Compound & Symmetry & Case & Theory & γ_surf [J/m2] \\
\hline
Bi4PO4Cl(0 1 0) & C2/m, #12 & film thickness 5.7 Å & DFT-PBEsol & 0.66 \\